Relaxed structures from a DFT study of the gas-phase ligand exchange TiHCpCl2 + AlH3 → TiH2CpCl + AlH2Cl

They can include metastable forms and fragments. Learned potentials proposed many of the starting structures.

The products' complex (1 Al, 5 C, 2 Cl, 9 H and 1 Ti atoms, singlet), relaxed in ωB97X-D3(BJ):
18
pbc="F F F"
Ti -0.092 -0.152 -0.921
C 1.047 0.16 1.1
H 1.33 -0.68 1.733
C 1.809 0.706 0.039
H 2.78 0.349 -0.305
C 1.061 1.767 -0.536
H 1.358 2.362 -1.399
C -0.171 1.874 0.165
H -0.951 2.611 -0.012
C -0.179 0.869 1.173
H -0.986 0.667 1.876
Cl 0.53 -0.623 -2.984
Cl -1.351 -2.305 2.343
H -1.469 0.676 -1.283
Al -1.296 -2.27 0.227
H 0.258 -1.835 -0.274
H -1.954 -3.454 -0.571
H -1.723 -0.72 -0.371

The reactants' complex (1 Al, 5 C, 2 Cl, 9 H and 1 Ti atoms, singlet), relaxed in ωB97X-D3(BJ):
18
pbc="F F F"
Ti 0.836 0.097 -0.45
C -0.8 1.715 -0.175
H -1.059 2.34 -1.027
C 0.258 1.954 0.74
H 0.953 2.793 0.708
C 0.297 0.877 1.664
H 1.022 0.75 2.464
C -0.716 -0.041 1.303
H -0.942 -0.981 1.803
C -1.396 0.478 0.163
H -2.227 0.001 -0.352
Cl 1.312 1.121 -2.38
Cl 2.921 -0.123 0.328
H 0.821 -1.628 0.128
Al -0.167 -2.398 -1.007
H -1.563 -2.767 -0.352
H 0.662 -3.363 -1.942
H -0.212 -0.824 -1.618
